Crystal	Space group	Functional	Maximum on-site magnetic moment [Bohr magnetons]	Saturation magnetisation μ_0M_s [T]	Energy gain of the FM state over the most stable alternative spin configuration [meV per magnetic atom]
Bi2MnHfO6	R3, #146	r2SCAN+U	4.20	0.00	-1